Simulation summary

Li$_{3}$Al$_{2}$ (R$\bar{3}$m, no. 166) by r²SCAN0 -> formation enthalpy -0.21 eV/atom
BaFeF$_{4}$ (Cmc2$_{1}$, no. 36) by r²SCAN0 -> calculated E$_{g}$ 5.03 eV
monoclinic Ag$_{3}$VO$_{4}$ by PBE0 -> formation enthalpy -1.18 eV/atom
normal spinel MgAl$_{2}$O$_{4}$ by r²SCAN+D3 (remark: of the electrons alone, at long wavelengths) -> real part of the refractive index 1.70, refractive index anisotropy (Δn) 0.000; vs experimental value: refractive index = 1.72 (cubic spinel, ceramic)